{"compound": "amorphous gallium zinc oxide (1:2 Ga:Zn) with one O replaced by N", "system": "O site with d(O–Ga) = 1.89 Å and d(O–Zn) = 1.96, 2.01, 2.02 Å in the defect-free cell", "method": "r2SCAN", "remark": "a learned potential made the glass; not checked against measurements, and a related check on crystals missed; a single hole may be bound too weakly; one site in one model", "(+1/0) defect level below the bottom of the conduction band [eV]": 0.66, "(0/−1) defect level below the bottom of the conduction band [eV]": 0.53, "(+1/0) defect level above the top of the valence band [eV]": 0.89, "(0/−1) defect level above the top of the valence band [eV]": 1.01}
{"compound": "H-transfer step from adsorbed CHC to the Ru(10-15) surface, CHC* → C2* + H*", "method": "optB88-vdW//rev-vdW-DF2", "remark": "not checked against measurements", "Δ_rE for separately adsorbed species [eV]": 0.04}
{"compound": "interstitial hydrogen in an m-HfO2(001) stack contacted on both sides by TaC(001) electrodes", "system": "at a depth of 3.8 Å into the electrode from interface 2, 7.5×10¹³ cm⁻²", "method": "PBEsol", "remark": "one site in one model; not checked against measurements", "E_form (E_F = electrode Fermi level, μ referenced to molecular H2) [eV]": 1.54}
{"compound": "H at an interstitial site in a-InGaZnO4", "system": "E_F at CBM, ½H2 as reference state, 168-atom structure no. 4", "method": "HISS", "remark": "a learned potential made the glass; not checked against measurements; includes a lasting rearrangement of the glass", "lowest formation energy over all sites for a hydroxyl next to two trapped electrons at charge -1 [eV]": -0.03}
{"compound": "thermal ALD of CoAl on Al/Co-terminated CoAl(110) from Co(iPr-amd)2, then Al(N(CH3)2)3, then H2", "system": "doses: 10 Pa for 2 s then 100 Pa for 10 s then 100 Pa for 10 s, with 5 s purges, iPr-amd: N,N'-diisopropylacetamidinate", "method": "a mean-field microkinetic model on optB88-vdW//rev-vdW-DF2 (worse than guessing on published processes)", "remark": "this model missed its lab check; the precursor already loosens a ligand as it lands; the model has no sink for the precursor's carbon, so any that stays limits growth; no growth of CoAl, with solid AlN favoured; that may be false, as this functional puts deposition too far uphill", "net Al gain per ALD cycle at a substrate temperature of 100 °C [atoms/nm²]": 0.00, "net Co gain per ALD cycle at a substrate temperature of 100 °C [atoms/nm²]": 0.00}
{"compound": "tungsten disilicide (WSi2)", "space_group": "I4/mmm", "system": "La(W) defect, element-rich limits at μ_i = μ_i(pure element) or where a vacancy formation energy reaches zero, other compounds neglected", "method": "r2SCAN", "remark": "not checked against measurements; may not be converged with the cell's size", "solution energy of La under W-rich conditions, relative to bulk La [eV]": 6.61, "solution energy of La under Si-rich conditions, relative to bulk La [eV]": 5.68}
{"compound": "(110) ZnF2 surface", "system": "reaction Zn* + 2 F* + NH3(g) → Zn vacancy + ZnF2(NH3)(g) at a top Zn atom (originally bonded to 5 F), A = 1.65 nm² per surface cell", "method": "r2SCAN+rVV10", "remark": "not checked against measurements", "ΔE_rxn per atom removed (overall reaction) [eV]": 3.04}
{"compound": "F on S's site in free-standing monolayer 1T-SnS2", "method": "HSE06", "remark": "such sites, shapes and spins missed their lab check", "total magnetic moment (spin only) in charge state +1 [Bohr magnetons]": 0.0, "d(F–Sn) to the nearest neighbour at q = +1 [Å]": 2.35, "net Bader charge of F in the +1 charge state [e]": -0.82, "total magnetic moment (spin only) in charge state 0 [Bohr magnetons]": 1, "d(F–Sn) to the nearest neighbour at q = 0 [Å]": 2.23, "net Bader charge of F in the 0 charge state [e]": -0.81}
{"compound": "amorphous SiO2 with 4.1×10¹⁴ OH/cm²", "system": "reaction O-H* + RuCp2 → O-Ru(C5H5)* + CpH (RuCp2 = bis(cyclopentadienyl)ruthenium) at a full inhibitor layer of (dimethylamino)trimethylsilane (bound by SiMe3(NMe2) + H* → SiC3H9* + C2H7N; 2.8 per nm²), less one molecule per cell,, A = 1.45 nm², P = 10 Pa", "method": "transition-state theory on r2SCAN+rVV10", "remark": "not checked against measurements; one patch of a glass that a learned potential made; the slab has a lower form; with estimated vibrations", "log10 of the site-normalised net rate (s⁻¹) at 150 °C, parallel reactions not considered": -19.4, "log10 of the site-normalised net rate (s⁻¹) at 250 °C, parallel reactions not considered": -15.6, "log10 of the site-normalised net rate (s⁻¹) at 350 °C, parallel reactions not considered": -13.2}
{"compound": "perovskite-type SrSnO3", "system": "stress-free Pnma structure, pseudocubic axes a ≤ b ≤ c, single domain, 0 K, constant strain", "method": "r2SCAN+rVV10 with its own Born charges and ε∞", "static dielectric constant ε_0 in the a direction": 16.8, "ε_b(0)": 15.7, "static permittivity ε_c": 15.7}
{"compound": "first transition state in the aqueous oxidation of the Si-Si bond of SiH2(OH)-Si(SiH3)2GeH3 (a cluster model of SiGe) by peracetic acid", "system": "3 further explicit waters, etchant at 1 mol/L, multistep oxidation; at this point: Si-O forms and H transfer", "method": "ωB97M-V/SMD//B3LYP-D4", "Wiberg bond index of the Si–Si bond to the leaving group": 0.88, "IAO net charge q(Si) of the central atom [e]": 0.95, "IAO charge on the leaving Si [e]": -0.20, "Wiberg index of the developing Si···O bond": 0.41}
{"compound": "orthorhombic Pca2₁ HfO2 with Zr on 75% of cation sites, the dopants ordered in consecutive neighbouring cation planes perpendicular to the polar phase's a axis", "system": "fully relaxed Zr24Hf8O64 supercell, single-domain, x_1 along the long axis and x_3 along P, with P referenced to fluorite", "method": "PBEsol", "remark": "not checked against measurements", "stiffness coefficient C44 [GPa]": 84, "stiffness coefficient C55 [GPa]": 87, "stiffness coefficient C66 [GPa]": 125}
{"compound": "gaseous InCl2(OAc)", "method": "PBE0-D3(BJ)", "dipole moment [D]": 3.50, "energy of the highest occupied molecular orbital [eV]": -9.13, "computed E_LUMO − E_HOMO [eV]": 7.02, "ZPE [kJ/mol]": 141.1, "molar entropy under standard conditions of pressure, 298 K [J/(mol K)]": 415, "harmonic frequency of the strongest IR band [1/cm]": 1520}
{"compound": "V_O-2H complex in a-InGaO with In:Ga = 3:1", "method": "DD-PBE0", "remark": "a learned potential made the glass; not checked against measurements", "spread (1σ) of the +2/0 defect transition level over sites [eV]": 0.16, "standard deviation over sites of the transition level ε(+2/0), including any exothermic hop at each charge [eV]": 0.14}
{"compound": "Pd impurity at the coincidence-matched Cu(111)/Ta(110) (bcc) heterointerface", "system": "substituting on the most open Cu site, one solute atom per 0.78 nm², matched at 14:10 surface cells, rotated by 10.2°, Ta strained by 3.1% and -2.7%", "method": "r2SCAN", "remark": "not checked against measurements; an idealized interface, with no sites tried inside the Ta", "segregation energy from substitutional solution in bulk copper (negative when the solute is bound) [eV]": -0.42}
{"compound": "bridged organosilica glass (SiCOH) with 25% CH2 and 75% O bridges (simulated as Si32C16O48H32)", "system": "one CH4 molecule, at the minimum-energy site of one simulation cell, centre 3.17 Å from the closest atom of the guest-free glass, closest contact H···H = 2.69 Å", "method": "r2SCAN+rVV10", "remark": "not checked against measurements; the glass is a bond-switching model", "insertion energy (from the gas phase, negative when bound) [eV]": -0.31, "ZPE correction to the solution energy [eV]": 0.03}